DFT results

crystal & symmetry & case & method & remark & result \\
\hline
Ti$_2$FeIr$_2$PdAl$_2$ & P$\bar{4}$m2, no. 115 & - & r2SCAN-L & - & average DOS within approximately ±0.2 eV of the Fermi level 0.473 states/eV per atom; spin polarisation near the Fermi level 36.74 %; largest on-site spin moment 1.069 Bohr magnetons \\
Ni2B & I4/mcm & - & MS-PBEl & - & average DOS within approximately ±0.2 eV of the Fermi level 0.591 states/eV per atom \\
CoTeI & Pmmn, no. 59 & under an applied pressure of 2 GPa & LDA & - & average DOS within approximately ±0.2 eV of the Fermi level 0.564 states/eV per atom \\
Y$_2$Pt$_3$Cu & R$\bar{3}$m, no. 166 & using the Y$_2$Ru$_3$Cu cell parameters & HSE06 & - & average DOS within approximately ±0.2 eV of the Fermi level 0.473 states/eV per atom \\
BaMgAl$_3$ & I$\bar{4}$m2, no. 119 & uniaxial strain ε = +1% along [100] & optB88-vdW & - & average DOS within approximately ±0.2 eV of the Fermi level 0.367 states/eV per atom; energy relative to the unstrained structure 0.549 meV per atom; uniaxial stress σ (positive in tension) 0.681 GPa \\
LaRh2Cu4 & I4/mmm & - & PBEsol & - & average DOS within approximately ±0.2 eV of the Fermi level 0.894 states/eV per atom; shear modulus (VRH average) 49.89 GPa; Hill-averaged Young's modulus 135.0 GPa; elastic constant C$_{11}$ 202.2 GPa; elastic constant C$_{12}$ 139.4 GPa; elastic constant C$_{13}$ 111.9 GPa \\
La$_2$Sc$_3$P$_4$As & Imm2, no. 44 & biaxially strained by +2.4% in the (010) plane & LDA & - & average DOS within approximately ±0.2 eV of the Fermi level 0.130 states/eV per atom \\
CsKIn$_2$Pb$_2$ & P4mm, no. 99 & [100], [001] shear strain component = +3.38% & r2SCAN+rVV10 & doubtful & average DOS within approximately ±0.2 eV of the Fermi level 0.175 states/eV per atom \\